According to PBE, B2HfMgO6 [No. 148] has a ΔE_f of -2.83 eV/atom.